| compound | space group | functional | remark | highest-frequency Γ mode without LO–TO splitting [cm-1] |
|---|---|---|---|---|
| NaBiS2 | R-3m | r²SCAN | without LO-TO splitting | 335 |